Fe4Zn5 (I4/mmm), transition: Curie by r2SCAN linear response -> Curie temperature T_C in the mean-field approximation (linear-response method) 1801 K, Weiss constant θ from linear-response J_ij 1801 K, spin-wave bandwidth (linear response) 733 meV